Computed values

## glassy InGaZnO4, O atom (neighbours Ga at 1.87 Å (which has 4 O), Ga at 1.90 Å (4 O), In at 2.13 Å (5 O); 2.42 Å from the defect) at an O vacancy (charge +2; the missing O was bonded to 3 In and 1 Ga; nearest metals In at 2.2 Å, Ga at 2.4 Å, In at 2.4 Å, In at 2.6 Å and Ga at 3.4 Å)
LAK ΔSCF on r²SCAN geometries results
remark: not checked against measurements; a learned potential made the glass; without the cell's charged background, about 0.2 eV higher per unit of positive charge
core-electron binding energy shift ΔCEBE of O 1s from the O mean in the defect-free film: 1.18 eV